Computed values

When an In atom (neighbours O at 2.13, 2.15, 2.16, 2.16 and 2.22 Å; H at 2.01 Å; nearest metal In at 3.19 Å; 2.01 Å from the defect) at an O vacancy holding one H (charge -1; as H on metal; the missing O was bonded to 3 In; nearest metals In at 2.0 Å, In at 2.1 Å, In at 2.3 Å, In at 3.1 Å and In at 3.3 Å) in In-Ga-Zn oxide (amorphous, 4:1:1 metal atomic ratio) is calculated with r²SCAN (remark: not checked against measurements; a learned potential made the glass; metals trap two of the electrons, and in HSE06 such forms are almost never as stable as charge +1; includes a lasting rearrangement of the glass; without the cell's charged background, about 0.2 eV higher per unit of positive charge; with the core hole its sign may differ), the initial-state ΔBE(In 1s) vs. the In mean in the defect-free film is 0.08 eV and the In 1s binding energy shift in the initial-state approximation, relative to the same atom without the defect is 0.13 eV.